ZnSe:N (F-43m, N_N = 6.9×10²⁰ cm⁻³, 3.12% of Se sites), periodic array of neutral dopants, at the undoped r2SCAN lattice | r2SCAN (remark: not checked against measurements) | spin-orbit-induced change in the band-filling energy E_v − E_F of the undoped host at equivalent rigid-band hole doping: 0.086 eV